Calculated properties

According to r2SCAN, BaSrTi2O6 (BST 50/50) (Pmma) (superlattice with a 2 + 2 repeat) has a mean nearest-neighbour (NN) distance of strontium for a coordination number of 12 of 2.773 Å.